Computed values

1. aluminum on Ni sites in the NiAl(110) / Si-terminated 3C-SiC(111) coincidence interface, interface supercell with 10:14 surface cells, twist 10.9°, SiC strain components 1.4% and -0.6%, 1 antisite atom per 1.16 nm²: r2SCAN meta-GGA (remark: not checked against measurements; an idealized interface, with no sites tried inside the SiC) E_seg at the most stable segregation site, relative to a substitutional site in bulk NiAl (negative if bound) -0.66 eV
2. diamond cubic Si (space group Fd-3m), C on Si's site next to Pt on Si's site, charge 0, C3v symmetry, local vibrational mode: the highest of 2, 2-fold degenerate: r2SCAN meta-GGA wave number within the harmonic approximation 629 1/cm, harmonic vibrational frequency (64-site supercell, single k-point) 669 1/cm, vibrational frequency in the harmonic approximation with the defect's C labelled as ¹³C rather than ¹²C 611 1/cm
3. non-crystalline InGaZnO4, In atom (bonded to 6 O at 2.09 to 2.34 Å), defect-free, melt-quenched sample 6: r²SCAN with semicore states (remark: such values missed their lab check, which had only other elements; a learned potential made the glass) C_Q (e²qQ/h) of ¹¹⁵In -191 MHz
4. H⁺ fragment ion production via e⁻ + TaH2Cl3 → TaHCl3 + H⁺ + 2e⁻ in the gas phase: r²SCAN-D4//ωB97X-D3(BJ) (remark: not checked against measurements) reaction threshold energy from thermochemistry at 0 K 16.21 eV
5. aqueous-phase attack of the HF2⁻ ion that cleaves the Si–N bond of Si(OH)3-N(SiH3)2 (a cluster representing silicon nitride), with 3 extra explicit water molecules and 1 M etchant, via an associative route: LC-ωPBE-D3(BJ)/SMD//B3LYP-D4 (remark: this method missed its lab check; the change with temperature is unreliable; ωB97M-V's Si-N barriers are far below those from measured etch rates) lg(k/s⁻¹) per bond from Eyring theory at 80 °C and c(etchant) = 1 mol/L 0.6
6. interstitial O in amorphous In-Ga-Zn oxide (In:Ga:Zn = 1:2:1), Fermi level at the conduction band minimum, against ½O2: DD-PBE0 (remark: a learned potential made the glass; not checked against measurements, and a related check on crystals missed) SD of E_form over sites (charge state 0) 0.21 eV, SD of E_form over sites (charge state -2) 0.37 eV
7. α-trisilicon tetranitride, interstitial boron atom (B_i): DD-RSH-CAM (remark: a lower state may be missing; this method missed its lab check) (+3/+2) defect level above the top of the valence band 2.31 eV, (+3/+2) defect level below the bottom of the conduction band 4.94 eV, (-1/-3) defect level above the top of the valence band 4.83 eV, (-1/-3) defect level below the bottom of the conduction band 2.42 eV
8. amorphous SiO2 film surface with an areal OH density of 4.1/nm², inhibitor layer of hexanethiol (bound by HexSH + OH* → C6H13S* + H2O), slab cell with a surface area of 1.45 nm²: optB88-vdW//r²SCAN+rVV10 (remark: r2SCAN+rVV10 missed its lab check on layers' densities and losses; one patch of a glass that a learned potential made; the full layer is unfavourable at 200 °C and 100 Pa; the slab has a lower form; this layer may not form) full-layer coverage, until sites run out or further molecules gain over 0.7 eV less than the first 3.4 molecules per nm²